Calculated properties

rev-vdW-DF2 gives an ordered monolayer of the silanetriol C18H40O3Si (O-H* + R-Si(OH)3 → O-Si(OH)2R* + H2O, R = octadecyl) on Si(111), with one OH on each top Si atom (remark: this kind of calculation missed its lab check; the silanes aren't cross-linked) an optimal packing density in terms of energy per molecule, comparing 3.13 and 3.91 of 3.13 molecules/nm².

optB88-vdW on rev-vdW-DF2 geometries gives an ordered monolayer of the alcohol C8H18O (R-OH → RO* + H*, R = octyl, H* on a surface anion) on pristine (110) surface of rutile TiO2 (remark: this kind of calculation missed its lab check; sensitive to the slab's thickness; at one density or more, protons moved, so the layer isn't quite the equation's product) a SAM packing density with the lowest energy per adsorbate (2.61 vs 3.49 vs 5.23) of 3.49 molecules/nm².